Computed values

MACE-MPA-0 (machine-learned potential) run on potassium niobium oxide (K3NbO4) [Imm2, orthorhombic] finished: lowest optical phonon at the zone centre (negative if imaginary) = -93.60 cm⁻¹
PBEsol run on cadmium antimonide (CdSb2) [I4122, tetragonal] finished: lowest optical phonon at the zone centre (negative if imaginary) = 33.03 cm⁻¹
PBEsol run on AlInGaBAs4 [Pm, monoclinic], at 6 GPa finished: lowest optical phonon at the zone centre (negative if imaginary) = 38.85 cm⁻¹
r²SCAN run on Y-Sc-Pt-Pd compound Y2ScPt6Pd3 [C2/m, monoclinic] finished: lowest optical phonon at the zone centre (negative if imaginary) = 71.85 cm⁻¹
PBEsol run on SrSnTeO6 [P312, trigonal] finished: lowest optical phonon at the zone centre (negative if imaginary) = 124.3 cm⁻¹, mean electronic relative permittivity = 3.522, long-wavelength refractive index (mean over directions) = 1.877, birefringence (extraordinary less ordinary index) = -0.187
PET-MAD-S 1.6+D3(BJ) (machine-learned potential) run on strontium thorium bromide (SrThBr6) [C2/m, monoclinic], on the lattice of CaThBr6 finished: lowest optical phonon at the zone centre (negative if imaginary) = 26.27 cm⁻¹
PBEsol run on Si4GeSn3 [Cmm2], +4.5% biaxial strain in the (001) plane finished: lowest optical phonon at the zone centre (negative if imaginary) = 56.95 cm⁻¹
r²SCAN run on Nb5Ga [P2/m], +1.5% uniaxial strain along [100] finished: lowest optical phonon at the zone centre (negative if imaginary) = 95.75 cm⁻¹
PBEsol run on ScZr2AgCu2Al3 [Amm2, orthorhombic] finished: lowest optical phonon at the zone centre (negative if imaginary) = 119.8 cm⁻¹, electron-phonon coupling constant λ = 0.377, electrons' mean free path at 300 K = 4.165 nm
HSE06 run on W2Pt3 [I4/mmm] finished: lowest optical phonon at the zone centre (negative if imaginary) = 61.82 cm⁻¹
rVV10 run on platinum nickel selenide (PtNiSe4) [C2/m, monoclinic] finished: lowest optical phonon at the zone centre (negative if imaginary) = 86.08 cm⁻¹
SevenNet-l3i5 (machine-learned potential) run on Zr-Ir-In compound Zr3Ir2In3 [P-62m, hexagonal] finished: lowest optical phonon at the zone centre (negative if imaginary) = 60.35 cm⁻¹